crystal & system & method & remark & average interatomic distance in the bonds that stretch [Å] \\
\hline
bare Rh(111) surface & band of the antisymmetric C-H stretch of CH2 bonded to C and Rh (one mode per cell) at the reacting site after the step ZnEt2 → ZnEt* + Et*, cell area 1.0 nm² & rev-vdW-DF2 & the product may have lower forms & 1.104 \\
bare Si(001)-2×1 & band of the Ge-H stretch of GeH2 bonded to Ge (the lower in wavenumber of 2 such; one mode per cell) at the reacting site after the step Ge2H6(g) → Ge2H5* + H* (at the two atoms of one dimer (bare Si and bare Ge)), cell area 2.4 nm² & rev-vdW-DF2 & the product may have lower forms & 1.549 \\